Calculated properties

With DFT (r2SCAN), we obtain for Sr2Ni3PdGe4 [P-4m2] a principal EFG component V_zz at the Sr site of 0.98 ×10²¹ V/m², a Sr-site field-gradient asymmetry parameter of 0.09, an absolute value of the nuclear quadrupole coupling constant of strontium of 7.21 MHz, a highest Sr NQR frequency of 1.20 MHz, a principal EFG component V_zz at the Pd site of 4.98 ×10²¹ V/m² and a Pd-site field-gradient asymmetry parameter of 0.00.